trigonal Sn3Ti2S6Se4 (P3m1), neutral S vacancy (VS) (site 2 of 6), 45-atom supercell, elemental reference states by mBEEF (remark: doubtful: it includes the strain energy of another functional's geometry) => formation energy 1.72 eV
monoclinic Cr5TlS8 (C2/m), neutral Cr vacancy (VCr) (site 2 of 3), 28-atom supercell, elemental reference states by DFT-HSE06 (remark: not the ground state; doubtful: it includes the strain energy of another functional's geometry) => formation energy 5.15 eV
tetragonal SnPt5Sb (P4/mmm), neutral Pt vacancy (VPt) (10-fold site), 28-atom supercell, elemental reference states by rev-vdW-DF2 (remark: doubtful: it includes the strain energy of another functional's geometry) => formation energy 0.27 eV
orthorhombic Hg3CdS2Te2 (Amm2), neutral Hg-on-Cd antisite defect (HgCd), 32-atom supercell, elemental reference states by DFT-HSE06 (remark: doubtful: it includes the strain energy of another functional's geometry) => formation energy 0.84 eV
orthorhombic Ga3PdSc4 (Pmm2), neutral Sc vacancy (VSc) (next to 3 Ga and 4 Pd), 32-atom supercell, elemental reference states by DFT-HSE06 (remark: doubtful: it includes the strain energy of another functional's geometry) => formation energy 3.30 eV
Pd5CuSn2 (Pbam), neutral Sn vacancy, 32-atom cell, from the pure elements by PET-MAD-S 1.6 (machine-learned potential) => formation energy 2.30 eV
monoclinic TiNb5C6 (C2/m), neutral Nb vacancy (VNb) (site 3 of 3), 36-atom supercell, elemental reference states by DFT-r2SCAN (remark: doubtful) => formation energy 5.01 eV
Zr3Se4Te2, neutral Se vacancy (VSe) (site 1 of 2) in a sheet, 27-atom supercell, elemental reference states by DFT-PBEsol => formation energy 2.80 eV
monoclinic VMo3S5Se3 (Pm), neutral Mo vacancy (Vac_Mo) (site 1 of 3), 24-atom supercell, elemental reference states by r²SCAN+D3(BJ) => formation energy 5.70 eV
MgCd7Se4Te4 (P3m1), neutral Se-on-Te antisite (site 1 of 4), 48-atom cell, from the pure elements by DFT (LDA) (remark: doubtful: it includes the strain energy of another functional's geometry) => formation energy -0.21 eV
orthorhombic Pt2La3Ca (Pmc21), neutral Ca-on-Pt antisite defect (CaPt) (next to 2 Ca and 5 La), 24-atom supercell, elemental reference states by DFT-r2SCAN => formation energy 4.56 eV
triclinic CuAg2PO4 (P1), neutral Ag vacancy (VAg) (5-fold site), 32-atom supercell, elemental reference states by TM (remark: doubtful: it includes the strain energy of another functional's geometry) => formation energy 0.25 eV
orthorhombic AlZn3Y4 (Pmmm), neutral Al vacancy (VAl), 32-atom supercell, elemental reference states by DFT-r2SCAN => formation energy 1.60 eV
monoclinic LaBa5O6 (C2/m), neutral Ba vacancy (VBa) (site 2 of 3), 36-atom supercell, elemental reference states by DFT-HSE06 (remark: doubtful: it includes the strain energy of another functional's geometry) => formation energy 0.39 eV
tetragonal Ni3PtSr2Ge4 (P-4m2), neutral Ge vacancy (VGe) (site 2 of 3), 30-atom supercell, elemental reference states by MACE-MPA-0 (machine-learned potential) => formation energy 1.59 eV
rhombohedral GaCrB2O6 (R-3), neutral B vacancy (VB), 40-atom supercell, elemental reference states by DFT-r2SCAN => formation energy 8.67 eV
trigonal PdPt3LaB (P-31m), neutral B vacancy (VB), 36-atom supercell, elemental reference states by PET-OMAD-S (machine-learned potential) => formation energy 0.78 eV
tetragonal CuTi4Se8 (I-4m2), neutral interstitial N atom (N_i), 26-atom supercell, elemental reference states by LAK (remark: doubtful: it includes the strain energy of another functional's geometry) => formation energy 0.97 eV
triclinic BiIrO4 (P-1), neutral Ir vacancy (VIr), 36-atom supercell, elemental reference states by DFT-PBEsol => formation energy 5.38 eV
monoclinic Ga7Fe5Sc (Cm), neutral Fe vacancy (VFe) (next to 4 Fe and 6 Ga), 26-atom supercell, elemental reference states by DFT-PBEsol => formation energy 1.62 eV
tetragonal NaK2SbO4 (I-4), neutral Sb vacancy (VSb), 32-atom supercell, elemental reference states by DFT-PBEsol => formation energy 11.06 eV
In4Se3S (Imm2), neutral S-on-Se antisite (site 1 of 3), 32-atom cell, from the pure elements by rVV10 => formation energy -0.27 eV
triclinic Hg5CdTe6 (P1), neutral Hg-on-Te antisite defect (HgTe) (site 6 of 6), 24-atom supercell, elemental reference states by rev-vdW-DF2 (remark: doubtful: it includes the strain energy of another functional's geometry) => formation energy 1.41 eV
tetragonal ZnAg2Cl4 (I-4), neutral Cl vacancy (VCl), 35-atom supercell, elemental reference states by DFT-r2SCAN => formation energy 3.09 eV